Calculated properties

| compound | symmetry | system | method | average outward displacement of the defect's nearest neighbors [Å] | largest displacement of a host atom [Å] |
|---|---|---|---|---|---|
| InCdYO₄ | R3m, #160 | neutral V_In defect, 28-atom cell | DFT-LDA | 0.344 | 0.408 |
| δ3-MoN | - | neutral V_N defect (site 2 of 2), 32-atom cell | GGA-PBEsol | 0.030 | 0.102 |
| Hf2ZrCN2 | P-3m1 | neutral C vacancy, 24-atom cell | r²SCAN | 0.054 | 0.055 |
| CsSi | Cmcm, #63 | neutral V_Cs defect, 36-atom cell | GGA-PBEsol | -0.034 | 0.278 |
| SiGe | Cm, #8 | neutral V_Si defect (next to 2 Ge and 2 Si), 30-atom cell | GGA-PBEsol | -0.353 | 0.405 |
| SnPbO₃ | Cmcm, #63 | neutral V_O defect (site 2 of 2), 30-atom cell | r²SCAN+D3(BJ) | 0.007 | 0.285 |
| Nb₂YLaO₈ | C2, #5 | neutral V_Nb defect (site 2 of 2), 24-atom cell | GGA-PBEsol | -0.512 | 1.855 |
| TiSi | Cmmm, #65 | neutral V_Ti defect, 32-atom cell | r²SCAN | -0.059 | 0.136 |
| Mo₄Se₅S₃ | Cm, #8 | neutral V_Se defect (site 2 of 5), 24-atom cell | r²SCAN+D3(BJ) | -0.046 | 0.088 |
| InAgTe₂ | R3̄m, #166 | neutral Te_Ag defect, 28-atom cell | r²SCAN | 0.067 | 0.111 |
| InBP₂ | R3m, #160 | neutral V_B defect, 28-atom cell | r²SCAN | -0.281 | 1.887 |
| ScGe₂SbTe₅ | P3m1, #156 | neutral Sb_Sc defect, 36-atom cell | rev-vdW-DF2 | 0.107 | 0.204 |
| PtBaSi | P2₁3, #198 | neutral Si_Pt defect, 24-atom cell | GGA-PBE | 0.034 | 0.054 |
| Pt₂ThSi₂ | Immm, #71 | neutral V_Pt defect, under -1.2% of biaxial strain in the (100) plane, 25-atom cell | GGA-PBEsol | -0.075 | 0.121 |
| Ti₂ZrPb₃O₉ | Pm, #6 | neutral Zr_Ti defect (5-fold site), 30-atom cell | r²SCAN | 0.099 | 0.124 |
| Hf2Zr2C3N | R3m | neutral C vacancy (next to 3 Hf and 3 Zr), 32-atom cell | r²SCAN | 0.071 | 0.075 |